Calculated properties

1. elemental silicon [Fd-3m], Ru dopant on the Si lattice site at the Shockley partial with 90° between its line and Burgers vector, Burgers vector 1/6⟨112⟩, line along ⟨110⟩, glide plane (111), core structure: glide set, with the single-period reconstruction, one defect per 15.4 Å of line: r²SCAN (remark: not checked against measurements) ε(0/-1) − E_VBM,bulk at the core 0.34 eV